Simulation summary

Q: What does ωB97M-V//ωB97X-D3(BJ) give for the gas-phase dissociative electron attachment e⁻ + WF5(NHMe) → WF4(NHMe)⁻ + F (remark: not checked against measurements)?
A: The thermochemical threshold energy at 0 K is 2.79 eV.

Q: What does ωB97M-V//ωB97X-D3(BJ) give for the gas-phase dissociative electron attachment e⁻ + AlMe3(PH3) → AlMe2(PH3)⁻ + CH3 (remark: not checked against measurements)?
A: The thermochemical threshold energy at 0 K is 3.01 eV.

Q: What does B2GP-PLYP-D3(BJ)//ωB97X-D3(BJ) give for the ionizing collision of an electron with a free C₂F₅Cl molecule producing C₂F₅ + Cl⁺ + 2e (parent molecule: chloropentafluoroethane) (remark: this method's mean absolute error is over its lab check's limit)?
A: The thermochemical threshold energy at 0 K is 16.37 eV.

Q: What does PBE0-D3(BJ)//ωB97X-D3(BJ) give for the gas-phase dissociative electron attachment e⁻ + Ag(allyl) → Ag⁻ + allyl (remark: not checked against measurements)?
A: The thermochemical threshold energy at 0 K is 0.02 eV.

Task: estimate the r²SCAN-D4//ωB97X-D3(BJ) result for the gas-phase dissociative electron attachment e⁻ + SiH3(SMe) → SiH3⁻ + SMe (remark: not checked against measurements).
Answer: thermochemical threshold energy at 0 K 2.11 eV

Q: What does B2GP-PLYP-D3(BJ)//ωB97X-D3(BJ) give for electron-impact cracking of WH₂Cl₂ gas to WHCl₂⁺ + H + 2e⁻ (remark: not checked against measurements)?
A: The thermochemical threshold energy at 0 K is 10.91 eV.

Task: estimate the PBE0-D3(BJ)//ωB97X-D3(BJ) result for the gas-phase dissociative electron attachment e⁻ + BMe(AsH3) → B(AsH3)⁻ (as loosely held pieces) + CH3 (remark: not checked against measurements; a ground state's spin is unsure).
Answer: thermochemical threshold energy at 0 K 2.68 eV

Task: estimate the PBE0-D3(BJ)//ωB97X-D3(BJ) result for ion-pair production in the gas phase (e + SiH₂(NSi₂H₆) → SiH(NSi₂H₆)⁺ + H⁻ + e) (remark: not checked against measurements).
Answer: thermochemical threshold energy at 0 K 9.79 eV

Q: What does PBE0-D3(BJ)//ωB97X-D3(BJ) give for the gas-phase ion-pair formation e⁻ + Al(vinyl)Cl2 → AlCl2⁻ + C2H3⁺ + e⁻ (remark: not checked against measurements)?
A: The thermochemical threshold energy at 0 K is 10.24 eV.

Q: What does CCSD(T)//ωB97X-D3(BJ) give for dissociative electron ionisation of an isolated MgH(NH₂) molecule into MgH⁺, neutral NH₂ and 2 outgoing electrons (remark: not checked against measurements)?
A: The thermochemical threshold energy at 0 K is 10.58 eV.

Task: estimate the r²SCAN-D4//ωB97X-D3(BJ) result for the gas-phase dissociative ionization e⁻ + Ru(CO)4(NMe3) → Ru(CO)3(NMe3)⁺ + CO + 2 e⁻ (remark: not checked against measurements).
Answer: thermochemical threshold energy at 0 K 8.17 eV

Task: estimate the ωB97M-V//ωB97X-D3(BJ) result for dissociative electron attachment to gas-phase Ge(SH)₄ forming SH⁻ and Ge(SH)₃ (remark: not checked against measurements).
Answer: thermochemical threshold energy at 0 K 0.80 eV